Calculated properties

We ran HSE06 on a (001) thin film of O3Pb2 (about 9 Å thick, with Ge for the outermost Pb) and found that its computed band gap is 0.5 eV.
We ran rev-vdW-DF2 on a sheet of Ta5S8 (space group C2/m) (1 layer) and found that its computed band gap is 0.0 eV.